First-principles data

Task: estimate the r2SCAN+rVV10 result for NbRuP (Pnma).
Answer: calculated band-gap energy 0.0 eV

Task: estimate the G0W0 with the Bethe-Salpeter equation (from r2SCAN) result for Ba3V4O13 (C2/c).
Answer: calculated optical gap E_opt from G_0W_0 plus the Bethe-Salpeter equation 3.74 eV, energy of the lowest-lying direct excitonic state at the G₀W₀+BSE level 3.79 eV and calculated binding energy of the exciton associated with the optical gap 1.73 eV

Q: What does the study of doping limits (r2SCAN+rVV10, against HSE06's band edges) give for ZnS2O6F2 (P-3)?
A: The p-type Fermi level limit above Ev is 0.94 eV.

Task: estimate the r2SCAN result for a H interstitial defect (H_i) in LaMg12 (I4/mmm).
Answer: H binding energy (one added atom) 0.08 eV, volume occupied by a single inserted H atom 1.4 Å3 and change in total magnetic moment of the cell on adding one H atom 0.00 Bohr magnetons

Task: estimate the PBEsol result for NaHf3N4 (0001) (P6_3/mmc).
Answer: surface energy γ 0.9 J m-2

Q: What does r2SCAN+D4 give for Hg2SiO4 (Fddd)?
A: The density is 8.36 g/cm^3 and the energy above the convex hull of competing phases is 11 meV atom⁻¹.

Q: What does r2SCAN give for Sr3Ga2P4 (C2/c)?
A: The density is 3.89 g/cm^3, the energy above the convex hull of competing phases is -13 meV atom⁻¹ and the E_coh is 3.79 eV per atom.
When it is measured, the density is 3.931 g/cm³ (monoclinic, single crystal, 200 K, X-ray density).

Q: What does r2SCAN give for ScCo3C (Pm-3m)?
A: The E_f is -0.2 eV per atom.

Q: What does r2SCAN give for a neutral Cd vacancy in CdBeS2 (Pna21)?
A: The ΔM_tot per vacancy is 0.00 Bohr magnetons.

Task: estimate the the study of a defect (r2SCAN+rVV10, against HSE06's band edges) result for a Li interstitial defect (Li_i) in Cu2ZnSnTe2Se2 (C2).
Answer: mid-gap defect formation energy in the most favourable chemical-potential limit 0.81 eV and midgap interstitial formation energy E_form relative to the elemental phase -1.05 eV

Q: What does r2SCANh give for Li16Ta15NbO48 (Cm)?
A: The calculated band gap including spin-orbit coupling is 4.02 eV, the density is 7.60 g/cm^3 and the energy above the convex hull of competing phases is 111 meV atom⁻¹.

Task: estimate the r2SCAN0 result for Ba24Sr11GaO36 (Pm).
Answer: E_f -2.8 eV per atom

Task: estimate the r2SCAN+rVV10 result for NaTlBi4 (Cmcm).
Answer: E_f -0.1 eV per atom

Q: What does r2SCAN+U give for Mn3TeO6 (R-3)?
A: The maximum local magnetic moment is 4.19 Bohr magnetons, the volume magnetization μ0M is 0.00 T and the energy by which FM order is favored over the best competing order is -15 meV per magnetic atom.

Task: estimate the r2SCAN result for MgRu5Ga6 (Immm).
Answer: magnetic moment 0.0 μB per atom

Task: estimate the r2SCAN+rVV10 result for the (20-1) surface of CuGa3(NO2)4(NO3)16 (C2).
Answer: surface energy γ 0.2 J m-2